DFT results

According to r2SCAN, AgCuAl2S4 (I-42m) has a Bader volume averaged over Ag sites of 20.8 Å3, a Bader volume averaged over Cu sites of 14.1 Å3, a Bader volume averaged over Al sites of 5.4 Å3 and a Bader volume averaged over S sites of 28.0 Å3.